At the r2SCAN meta-GGA level, La2Ir2Al3 [C2/m] shows a hyperbolic bandwidth of 0.00 eV and a mean imaginary part of the interband dielectric function from 800 to 2500 nm of 33.
At the r2SCAN meta-GGA level, TaNb14Ir [Cmmm] shows a hyperbolic bandwidth of 0.00 eV and a mean imaginary part of the interband dielectric function from 800 to 2500 nm of 38.
According to r2SCAN meta-GGA, MnCo3 [P4/mmm] has a hyperbolic bandwidth of 0.00 eV and a mean imaginary part of the interband dielectric function from 800 to 2500 nm of 29.
At the r2SCAN meta-GGA level, CaRh₂P₂ [I4/mmm, no. 139] shows a hyperbolic bandwidth of 0.00 eV and a mean imaginary part of the interband dielectric function from 800 to 2500 nm of 29.
At the r2SCAN meta-GGA level, Y2RhAu3Al4 [P-4m2] shows a hyperbolic bandwidth of 0.00 eV and a mean imaginary part of the interband dielectric function from 800 to 2500 nm of 34.
According to r2SCAN meta-GGA, BaAu₂ZnSn [I4̄m2, no. 119] has a hyperbolic bandwidth of 0.00 eV and a mean imaginary part of the interband dielectric function from 800 to 2500 nm of 33.
According to r2SCAN meta-GGA, La₂Pt₄Ge₃P [Pm, no. 6] has a hyperbolic bandwidth of 0.00 eV and a mean imaginary part of the interband dielectric function from 800 to 2500 nm of 29.
According to r2SCAN meta-GGA, Mg₆Ga₅ [C2/m, no. 12] has a hyperbolic bandwidth of 0.00 eV and a mean imaginary part of the interband dielectric function from 800 to 2500 nm of 72.
At the r2SCAN meta-GGA level, Sc₃RhIr₂Sn₃ [P6̄2m, no. 189] shows a hyperbolic bandwidth of 0.28 eV and a mean imaginary part of the interband dielectric function from 800 to 2500 nm of 12.
At the r2SCAN meta-GGA level, Sc₄Ru₃Ga [R3̄m, no. 166] shows a hyperbolic bandwidth of 0.00 eV and a mean imaginary part of the interband dielectric function from 800 to 2500 nm of 45.
According to r2SCAN meta-GGA, La₄Zn₃Si [P4/mmm, no. 123] has a hyperbolic bandwidth of 0.00 eV and a mean imaginary part of the interband dielectric function from 800 to 2500 nm of 42.
At the r2SCAN meta-GGA level, Li₃CdGa [P2₁/m, no. 11] shows a hyperbolic bandwidth of 0.00 eV and a mean imaginary part of the interband dielectric function from 800 to 2500 nm of 22.
At the r2SCAN meta-GGA level, MgInSn4 [P21/c] shows a hyperbolic bandwidth of 0.00 eV and a mean imaginary part of the interband dielectric function from 800 to 2500 nm of 85.
At the r2SCAN meta-GGA level, Ca2Pt2Zn [C2/c] shows a hyperbolic bandwidth of 0.00 eV and a mean imaginary part of the interband dielectric function from 800 to 2500 nm of 32.
According to r2SCAN meta-GGA, Ni₈Ge₂As [Immm, no. 71] has a hyperbolic bandwidth of 0.00 eV and a mean imaginary part of the interband dielectric function from 800 to 2500 nm of 48.
At the r2SCAN meta-GGA level, Cu8Ga3 [C2/m] shows a hyperbolic bandwidth of 0.00 eV and a mean imaginary part of the interband dielectric function from 800 to 2500 nm of 16.